## copper tantalum oxide (Cu2Ta4O11) (space group C2/c)
r²SCAN results
volume per atom: 12.3 Å3/atom